DFT results

Within r²SCAN+rVV10, Ni4V4SbTe7 (Pm) is found to have a largest atom-resolved magnetic moment of 1.74 Bohr magnetons, a net magnetization of 0.00 T, a magnitude of the spin polarization at the Fermi level of 0.00 % and an E(lowest non-FM order) − E(FM) of -65 meV per magnetic atom. SrIr2O5 (C2/m) was studied in r2SCAN (remark: the magnetic order is undecided), where its largest atom-resolved magnetic moment equals 0.39 Bohr magnetons, its net magnetization equals 0.06 T, its magnitude of the spin polarization at the Fermi level equals 5 % and its E(lowest non-FM order) − E(FM) equals -8 meV per magnetic atom. Within r2SCAN, CoFeNb2Te4 (P3m1) is found to have a largest atom-resolved magnetic moment of 1.78 Bohr magnetons, a net magnetization of 0.00 T and an E(lowest non-FM order) − E(FM) of -23 meV per magnetic atom. Within r2SCAN, KCo2Ge2 (I4/mmm) is found to have a largest atom-resolved magnetic moment of 0.73 Bohr magnetons, a net magnetization of 0.00 T, a magnitude of the spin polarization at the Fermi level of 0.00 % and an E(lowest non-FM order) − E(FM) of -5 meV per magnetic atom. Within r2SCAN, HfTcO4 (P2/c) is found to have a largest atom-resolved magnetic moment of 1.70 Bohr magnetons, a net magnetization of 0.00 T and an E(lowest non-FM order) − E(FM) of -31 meV per magnetic atom. Hf8CoPd9Sn8 (F-43m) was studied in r2SCAN (remark: the magnetic order is undecided), where its largest atom-resolved magnetic moment equals 1.77 Bohr magnetons, its net magnetization equals 0.00 T, its magnitude of the spin polarization at the Fermi level equals 0.00 % and its E(lowest non-FM order) − E(FM) equals -3 meV per magnetic atom. CrPoI (P21/m) was studied in r²SCAN+rVV10, where its largest atom-resolved magnetic moment equals 3.42 Bohr magnetons, its net magnetization equals 0.00 T and its E(lowest non-FM order) − E(FM) equals -24 meV per magnetic atom. Within r²SCAN+U, MnO (P42/mnm) is found to have a largest atom-resolved magnetic moment of 3.99 Bohr magnetons, a net magnetization of 0.00 T and an E(lowest non-FM order) − E(FM) of -126 meV per magnetic atom. In the lab, MnO (Fm-3m) shows an ordered moment of 5 μB (for Mn, neutron diffraction). Within r2SCAN, Sc4MgSi2 (P-1) (remark: the magnetic order is undecided) is found to have a largest atom-resolved magnetic moment of 0.23 Bohr magnetons, a net magnetization of 0.00 T, a magnitude of the spin polarization at the Fermi level of 0.00 % and an E(lowest non-FM order) − E(FM) of -1 meV per magnetic atom. Within r²SCAN+rVV10, Ru3Se5F2 (P21) (remark: the magnetic order is undecided) is found to have a largest atom-resolved magnetic moment of 1.05 Bohr magnetons, a net magnetization of 0.00 T and an E(lowest non-FM order) − E(FM) of -3 meV per magnetic atom. Ni2O3 (Fdd2) was studied in HSE06, where its largest atom-resolved magnetic moment equals 0.94 Bohr magnetons, its net magnetization equals 0.53 T and its E(lowest non-FM order) − E(FM) equals 2 meV per magnetic atom. NiPd2Zn (I4/mmm) was studied in r2SCAN, where its largest atom-resolved magnetic moment equals 0.92 Bohr magnetons, its net magnetization equals 0.23 T, its magnitude of the spin polarization at the Fermi level equals 75 % and its E(lowest non-FM order) − E(FM) equals 13 meV per magnetic atom.